Simulation summary

Q: What does r2SCAN meta-GGA give for triclinic U3Cs2Po2O14 in P-1?
A: The formation energy is -2.52 eV per atom.

Task: estimate the r2SCAN+rVV10 result for trigonal Eu2CaPo3 in P-3m1.
Answer: formation energy -1.66 eV per atom

Q: What does r2SCAN meta-GGA give for rhombohedral Na8GeSi6O18 in R-3m?
A: The formation energy is -2.58 eV per atom.

Q: What does r2SCAN meta-GGA give for IrAl3 in Cmcm?
A: The formation energy is -0.67 eV per atom.